Task: estimate the r2SCAN result for a Ga atom (neighbours O at 1.82, 1.87 and 1.89 Å; H at 1.58 Å; nearest metal Zn at 2.86 Å; 1.58 Å from the defect) at an O vacancy with one H 2.0 Å away (charge 0; as H on metal; the missing O was bonded to 2 Ga and 1 Zn; the metals nearest to the vacant site are Ga at 1.6 Å, Zn at 2.1 Å, Ga at 2.3 Å, Ga at 3.1 Å and Zn at 3.1 Å) in amorphous multicomponent oxide with In, Ga and Zn cations in a mole ratio of 1:2:1 (remark: not checked against measurements; a learned potential made the glass; this method's Ga and In couplings were 30 to 70% too small in two measured radicals; the isotropic part lacks core polarization; this form is never the stable one in HSE06).
Answer: isotropic hyperfine coupling a_iso of gallium-69 53.2 MHz, smallest-magnitude principal value of the ⁶⁹Ga hyperfine tensor 46.9 MHz, ⁶⁹Ga hyperfine tensor eigenvalue of second-largest magnitude 47.3 MHz and principal ⁶⁹Ga HFCC (largest in magnitude) 65.4 MHz

Task: estimate the harmonic transition-state theory on optB88-vdW//rev-vdW-DF2 result for the reaction Ir(C2H4)2(acac)* → Ir(C2H4)2* + acac* on Ir(111) precovered with 5.0 C2H5 per nm² (1.61 nm² cell, acac: acetylacetonate) (remark: the same calculation in rev-vdW-DF2 missed its lab check on clean surfaces' barriers; the barrier may be too high, as the path starts above the reactants' lowest state; DFT didn't follow the whole path; may be too fast, as any rise to the separated fragments isn't counted).
Answer: 200 °C forward rate constant, log10(k/s⁻¹) -20.3, 300 °C forward rate constant, log10(k/s⁻¹) -14.8, 400 °C forward rate constant, log10(k/s⁻¹) -10.9 and log10 of the unblocked reaction probability per gas-surface encounter at 300 °C (no blocking by the layer) -24.2

Task: estimate the r2SCAN+rVV10 result for one Ta adatom on freestanding perfect h-BN monolayer with the in-plane lattice expanded by 6% biaxially (remark: this method missed its lab check).
Answer: adsorption energy at the most stable site, relative to the isolated atom (positive = bound) 1.35 eV, transition-state energy relative to the isolated atom, for passage through the sheet 0.40 eV, most favorable site energy measured from bulk tantalum 6.95 eV and saddle-point energy for Ta permeation through the sheet, relative to bulk Ta 8.71 eV

Task: estimate the PBE0-D4//rev-vdW-DF2 result for gaseous ZnC7H14O2 in the saturated vapor over solid Zn4(C5H9O2)4(Et)4 (C5H9O2 has SMILES [O-]CC1CCCO1) (crystal of discrete molecules packed in I41/a, 2 f.u. in the primitive cell) (remark: the same calculation in rev-vdW-DF2 missed its lab check on differences between like compounds; melting and decomposition are ignored; this method overstates metal-organics' vapor pressures, on average over tenfold).
Answer: y_i at T_sat(1 Torr) 0.060